First-principles data

Crystal; Symmetry; Functional; Remark; Maximum zone-center phonon frequency (no LO-TO splitting) [1/cm]
MgRbP; P4/nmm; DFT-r2SCAN; without LO-TO splitting; 341